Calculated properties

| crystal | space group | functional | E_f [eV atom⁻¹] |
|---|---|---|---|
| Np2LiI8 | No. 2 | r²SCAN+rVV10 | -1.22 |
| CaBa2B6O12 | No. 148 | r²SCAN | -2.92 |
| AlSr2SbTe5 | No. 36 | r²SCAN+rVV10 | -1.08 |
| Rb4PoS | No. 166 | r²SCAN+rVV10 | -1.12 |
| C18H14BrN | No. 1 | r²SCAN+rVV10 | 0.06 |
| MgAg2K2Cl6 | No. 166 | r²SCAN+rVV10 | -1.58 |
| BaZn3C4O12 | No. 155 | r²SCAN | -1.74 |
| Sn2Al3AgCa3 | No. 189 | r²SCAN | -0.49 |
| Cs3LaP2S8 | P21 | r²SCAN+rVV10 | -1.33 |
| ErSm2CeN4 | No. 10 | r²SCAN | -1.81 |
| Cu2MgY | No. 225 | r²SCAN | -0.17 |
| Cu5Ti3 | No. 69 | r²SCAN | -0.05 |
| LiVHP2O8 | No. 4 | r²SCAN+U | -2.35 |
| Au3NiY2 | No. 25 | r²SCAN | -0.69 |
| AuPdF6 | No. 14 | r²SCAN | -1.26 |
| Al2Ir2CoFeHf2 | No. 115 | r²SCAN | -0.79 |
| VSi2O6 | No. 61 | r²SCAN+U | -2.83 |
| AgMo2Hf3 | No. 123 | r²SCAN | -0.05 |
| NpPaO4 | No. 166 | r²SCAN+U | -3.92 |
| Ni2CuRb3F9 | No. 12 | r²SCAN+U | -2.55 |
| Zn2PtBa8 | No. 12 | r²SCAN+rVV10 | -0.21 |
| PuCaN2 | No. 166 | r²SCAN | -1.45 |
| CuInSeS | R3m | r²SCAN | -0.52 |
| Al2Cu2Ni2ZrHf | No. 115 | r²SCAN | -0.52 |
| Co7Sc2 | No. 12 | r²SCAN | -0.14 |
| AgMnTe3 | C2/c | r²SCAN+rVV10 | -0.20 |
| C8H18BrLiN2O4 | No. 43 | r²SCAN+rVV10 | -0.50 |
| Cs2Li2SrBr6 | C2/m | r²SCAN+rVV10 | -1.99 |
| Ni2Pt5B4 | C2/m | r²SCAN | -0.20 |
| C7H24NNaO5S2 | P-1 | r²SCAN+rVV10 | -0.53 |
| ThCuRbS3 | No. 63 | r²SCAN+rVV10 | -1.69 |
| Rb(NH3)2F | C2/c | r²SCAN | -0.83 |